1. adsorbate-free Mo(110), surface Mo atom (bonded to 10 Mo, and to 2 C and Ru of the adsorbate; 0.1 Å above the adsorbate-free surface's top heavy atom) beside intact adsorbed Ru(EtCp)2, coverage 0.89 per nm²: r2SCAN+rVV10 (remark: partly dissociated, with a bond stretched by over 18%) shortest bond length Mo-Mo 2.69 Å, longest bond length Mo-Mo 3.18 Å, shortest bond length Mo-C (to the adsorbate) 2.23 Å, longest bond length Mo-C (to the adsorbate) 2.52 Å, bond length Mo-Ru (to the adsorbate) 2.53 Å